Computed values

Crystal; Symmetry; Case; Functional; Remark; Result
Ar–La pair (neutral atoms, isolated); -; most stable electronic state found, E = 0 for the dissociated atoms; scalar-relativistic MP2; not checked against measurements; "interaction energy (1.5 Å apart) 30.50 eV; interaction energy (1.6 Å apart) 22.05 eV; interaction energy (1.8 Å apart) 11.21 eV; interaction energy (2 Å apart) 5.742 eV; interaction energy (2.4 Å apart) 1.495 eV; interaction energy (2.6 Å apart) 0.781 eV"
self-trapped holes (a peroxide at charge +2) in amorphous In-Ga-Zn oxide (In:Ga:Zn = 1:2:1); -; on atoms within a few Å of an O site at the top of the valence band, originally bonded to Ga at 1.92 Å, Zn at 1.92 Å, Zn at 1.95 Å, In at 2.41 Å; HSE06; "a learned potential made the glass; not checked against measurements, and a related check on crystals missed; a single hole may be bound too weakly; one site in one model; includes a lasting rearrangement of the glass"; "transition level below conduction band (+2/+1) 1.08 eV; transition level below conduction band (+1/0) 1.63 eV; transition level above valence band (+2/+1) 1.48 eV; transition level above valence band (+1/0) 0.94 eV"
fluorine interstitial defect in amorphous In-Ga-Zn oxide of metal composition In:Ga:Zn = 5:1:3; -; site of a threefold-coordinated fluoride anion at charge -1, F bound to Zn at 2.02 Å and In at 2.33 and 2.38 Å, EF at the bottom of the conduction band, with respect to ½F2; DD-PBE0; "a learned potential made the glass; not checked against measurements; one site in one model"; formation energy (charge -1) -3.19 eV
C; Fd-3m; substitutional La dopant, defect charge -1, carrier-phonon scattering not included; PBEsol (partly with r2SCAN force constants) + T-matrix and Boltzmann transport; "the same calculation in r2SCAN missed its lab check on dopants that give free carriers; from a small supercell, whose images affect the defect strongly"; "lattice thermal conductivity at 300 K (1e17 defects/cm³) 2300 W/(m K); lattice thermal conductivity at 300 K (1e18 defects/cm³) 2130 W/(m K); lattice thermal conductivity at 300 K (1e19 defects/cm³) 1350 W/(m K); lattice thermal conductivity at 300 K (1e20 defects/cm³) 379 W/(m K)"
ferroelectric orthorhombic HfO2; -; H interstitial defect complexed with a H interstitial defect, lowest-energy structure taken separately for each charge; r2SCAN; not checked against measurements; "relaxation volume (charge 0) 5.5 Å³; slope of the formation energy with tensile biaxial strain in the (001) plane (charge 0) -126 meV/%; slope of the formation energy with tensile strain under uniaxial stress along [100] (charge 0) -33 meV/%"
the aqueous equilibrium [Si(OH)4] + C7H6O3 ⇌ [Si(C7H5O3)(OH)3] + H2O; -; ligand, in any protonation state: salicylate; ωB97M-V/C-PCM//B3LYP-D4 with no outer waters; not checked against measurements, and ωB97M-V/SMD's mean absolute error on binding constants is 8.1 log units; log10 of the equilibrium constant at 25 °C -3.2
Ga2O3 (amorphous); -; "O atom (of a hydroxyl; neighbours Ga at 1.89 Å (which has 4 O), Ga at 1.95 Å (5 O); H at 0.974 Å; 0.97 Å from the defect) at interstitial H (charge -1; as a hydroxyl; nearest metals Ga at 2.5 Å, Ga at 2.5 Å, Ga at 2.6 Å, Ga at 2.7 Å and Ga at 2.7 Å)"; HSE06 on r2SCAN geometries; "such values missed their lab check; a learned potential made the glass; metals trap two of the electrons, and in HSE06 such forms are almost never as stable as charge +1; includes a lasting rearrangement of the glass"; "quadrupole coupling C_Q of ¹⁷O 7.54 MHz; field-gradient asymmetry η 0.76"
gaseous ZnMe(vinyl); -; -; PBE0-D3(BJ); -; "dipole moment 0.16 D; HOMO energy -7.31 eV; calculated HOMO-LUMO gap 6.72 eV; zero-point energy 201.4 kJ/mol; standard entropy at 298 K 334 J/(mol K); harmonic wavenumber of the strongest infrared band 683 cm-1"
V_Ta at the Si-terminated (211) surface of CuAl2-type Ta2Si; -; topmost atoms moved to the most favorable positions found, as-cut periodicity retained; PBEsol; "not checked against measurements; a lower form of the defect may exist; this form of the face wouldn't be stable in equilibrium"; effective formation energy (against the bulk, stoichiometric crystal at 300 °C) 1.51 eV
the third transition state in the aqueous cleavage of the Si-N bond of Si(OH)2-NH in the ring Si(OH)2NH(SiH2NH)2 (a cluster model of silicon nitride) by H3PO4; -; "3 further explicit waters, etchant at 1 mol/L, associative path; at this point: Si-N breaks"; ωB97M-V/SMD//B3LYP-D4; -; "Si-N Wiberg bond order (bond to the leaving group) 0.12; intrinsic atomic orbital charge on the central Si 1.89 e; intrinsic atomic orbital charge on the leaving N -1.00 e"
N dangling bond (backed by two Si) near the interface of Si3N4 on Si(001); -; 0.4 Å into the a-Si3N4 from interface 1; r2SCAN; "one site in one model; one charge is only metastable; the defect moves or rebonds away from this site; the same calculation in HSE06 missed its lab check"; transition level above valence band of Si (+1/0) -0.05 eV
a-InGaZnO4 (cooling rate 270 K/ps); -; "Ga atom (bonded to 4 O; 3.53 Å from the defect) at an O vacancy (charge +2; the missing O was bonded to 2 In, 1 Ga and 1 Zn; nearest metals In at 2.3 Å, Zn at 2.5 Å, In at 3.0 Å, Ga at 3.3 Å and Ga at 3.4 Å)"; HSE06 on r2SCAN geometries; "such values missed their lab check; a learned potential made the glass; includes a lasting rearrangement of the glass"; quadrupole coupling C_Q of ⁷¹Ga 14.5 MHz
Cu2O(100) model of the Cu native oxide, with 5.6 bridging OH sites per nm²; -; reaction O-H* + HfI4 → O-HfI3* + HI, cell footprint 1.43 nm², gas pressure set to 10 Pa; transition-state theory on HSE06-D3(BJ)//r2SCAN+rVV10; "r2SCAN+rVV10 missed its lab check on sticking probabilities; includes a rearrangement of the surface; with estimated vibrations"; log10 of the rate constant of the reaction from the adsorbed state in s⁻¹ (250 °C) 0.1
gas-phase DEA reaction MoF3Cl3 + e⁻ → MoF3Cl2 + Cl⁻; -; -; B2GP-PLYP-D3(BJ)//ωB97X-D3(BJ); not checked against measurements; thermochemical threshold energy at 0 K -1.68 eV
α-cristobalite SiO2(101) with 4.9 NH2 per nm²; -; aniline adsorbed, 1.63 nm² cell, gas at 10 Pa; transition-state theory on r2SCAN+rVV10; "not checked against measurements; the slab has a lower form; the surface is metastable, as it has a lower form"; log10 of the equilibrium fractional coverage by the intact molecule, ignoring reactions (250 °C) -6.6
an isolated pair of neutral Y and Rh atoms; -; lowest electronic state found, relative to the separate atoms; scalar-relativistic LDA; not checked against measurements; "interaction energy (1.3 Å apart) 34.97 eV; interaction energy (1.4 Å apart) 17.97 eV; interaction energy (1.5 Å apart) 7.345 eV; interaction energy (1.6 Å apart) 0.810 eV; interaction energy (1.8 Å apart) -5.346 eV; interaction energy (2 Å apart) -7.067 eV"